At the ωB97X-D3(BJ) level, gaseous Mo(allyl)⁺ (quintet, cation of: (allyl)molybdenum) shows a vibrational zero-point energy of 1.915 eV.

According to r²SCAN+rVV10, the reaction B-O + HF → B-F + H-O of one molecule with one B-O bond in B-doped silica glass with B/Si = 4/15 (simulated as Si₃₀B₈O₇₂) (at one 1.36 Å bond picked as typical, with the attacked B bonded to 3 O, and the leaving O to 1 B and 1 Si at an angle of 125° to the bond, in the product) (remark: the glass is a bond-switching model; the attacked bond doesn't fully break) has a Bader charge on B at the site of attack of 2.46 e, a Bader charge on the leaving O atom of -1.49 e, a Bader charge q of the F from the incoming molecule of -0.86 e and a partial charge (Bader) on the transferred H of 0.68 e.

At the r²SCAN+rVV10//rev-vdW-DF2 level, Al(acac)(CH₃)* on Mo(321) (acac: acetylacetonate) (remark: the same calculation in rev-vdW-DF2 missed its lab check) shows a formation energy referenced to solid Al and gas-phase CH₄, H₂O and H₂ of 1.24 eV.

At the r²SCAN ΔSCF on r²SCAN+rVV10 geometries level, a C atom (bonded to H, C and N; one of 2 alike) of intact adsorbed 1,3-dimethylimidazol-2-ylidene on hydroxylated m-HfO₂(-111) slab with 2.3 singly coordinated and 2.3 bridge-bonded OH groups per nm² of surface (coverage 0.76 per nm²) (remark: its lab check passed, but had no case like this) shows a C 1s core-electron binding energy (CEBE) from the adsorbate-free substrate's vacuum level on a scale anchored to one measured line of 291.29 eV.

According to r²SCAN+rVV10//rev-vdW-DF2, the reaction CH₃CH(CH₂)NCHCNC(CH₂)CH₃* → CH₃C(CH₂)NCCHN* + CH₃CHCH₂* on Ni-terminated δ-Ni₂Si(100) (axes b < a < c) (remark: the same calculation in rev-vdW-DF2 missed its lab check) has a transition-state energy relative to the adsorbed reactant of 1.20 eV.

According to optB88-vdW//rev-vdW-DF2, surface-bound SiBr₃I on (10-11)-oriented hexagonal MoSi₂ with silicon termination (remark: the same calculation in rev-vdW-DF2 missed its lab check on binding energies) has an adsorption free energy in the harmonic approximation at 200 °C and 10 Pa of 0.61 eV, an adsorption free energy in the harmonic approximation at 300 °C and 10 Pa of 0.88 eV and an adsorption free energy in the harmonic approximation at 400 °C and 10 Pa of 1.14 eV.

According to ωB97X-D3(BJ), the saddle point for the gas-phase SnCl₂ + HCOOH → Sn(HCOO)Cl + HCl protonolysis reaction (singlet path) has a magnitude of the imaginary vibrational frequency of 134 1/cm and a q_Hirshfeld (first reactant fragment) of 0.16 e.

According to r²SCAN-D4//PBE0-D3(BJ), the gas-phase reaction TaCl4(O2CH) → TaCl4 + O2CH (remark: not checked against measurements) has a BDE at 298 K of 378.1 kJ/mol.

At the transition-state theory on RPBE//r²SCAN+rVV10 level, the etch step *Re + *Br → ReBr(g) (the Re is an adatom, and takes Br from the terrace) on Re(0001) with a terrace Br coverage of 1.0 nm⁻² (1.05 nm² cell) (remark: not checked against measurements; the products lie above the transition state) shows a log10 of the rate coefficient for barrier crossing in s⁻¹ at 25 °C of 5.3, a log10 of the rate coefficient for barrier crossing in s⁻¹ at 250 °C of 8.5 and a log10 of the rate coefficient for barrier crossing in s⁻¹ at 600 °C of 10.2.

At the LAK on r²SCAN geometries level, an O atom (bonded to 2 In and 2 Zn; 3.82 Å from the defect) at interstitial H (charge +1; as a hydroxyl; nearest metals Zn at 2.4 Å, In at 2.5 Å, Zn at 2.5 Å, In at 2.6 Å and In at 2.6 Å) in non-crystalline In–Ga–Zn oxide with [In]:[Ga]:[Zn] = 4:2:3 (remark: such values missed their lab check; a learned potential made the glass) shows a C_Q(¹⁷O) of 2.19 MHz.

According to RPBE//rev-vdW-DF2, Ir–CH₂CHCHCH₂ bond cleavage in adsorbed Ir(CH₂CHCHCH₂), giving Ir* + CH₂CHCHCH₂*, on Ir(211) (remark: the barrier may be too low, as DFT didn't follow the whole path; the saddle is mainly another motion than the bond's breaking) has a transition-state energy relative to the adsorbed reactant of 1.03 eV.

According to LDA on r²SCAN+rVV10 geometries, a polar o-phase (Pca21) Hf₀.₅Zr₀.₅O₂ (011) film with 4 layers of metal ions and vacuum on both sides (polar axis c, Hf and Zr in alternate planes, bare) (remark: not checked against measurements) has a relative energy of the parent bulk polymorph, referenced to bulk monoclinic P21/c of 43.3 meV per cation.

At the HSE06-D3//r²SCAN+rVV10 level, SiMe4 adsorbed on bare amorphous InGaZnO4 (coverage 0.86 per nm², intact) (remark: not checked against measurements; one small patch, and a learned potential made the glass) shows an E_slab+ads − E_slab − E_ads,free of -0.88 eV.

At the scalar-relativistic r²SCAN level, an isolated system of one neutral lithium atom and one neutral argon atom (lowest electronic state found, positive if the Ar end is positive) shows a μ at 0.6 Å separation of 2.08 D, a μ at 0.7 Å separation of 2.40 D, a μ at 0.8 Å separation of 2.25 D, a μ at 0.9 Å separation of 2.47 D, a μ at 1 Å separation of 2.82 D and a μ at 1.1 Å separation of 3.09 D.

At the r2SCAN meta-GGA level, a Cu-on-Zn substitution complexed with a vacant O site (CuZn–VO) in zinc oxide (ZnO) (charge -1, atom: Zn with 4 O at 1.95 to 1.99 Å, 3.2 Å from the defect) shows a ground-state q_Bader(Zn) of 1.26 e and a Zn Bader charge variation ΔQ with respect to the perfect lattice of -0.01 e.

At the ωB97M-V//ωB97X-D3(BJ) level, the electron-induced dipolar dissociation of gaseous MoO₂(NH₂) into O⁻ and MoO(NH₂)⁺ (remark: not checked against measurements; unsure, as CCSD(T) disagrees) shows a thermochemical threshold at 0 K of 12.50 eV.